When AsPSe10Ti2Tl2 (Cm) is calculated with PBE, the energy of mixing ΔE_mix (reference states: TlTiPSe5 and TlTiAsSe5, both in space group P-1) is 0.233 meV per atom.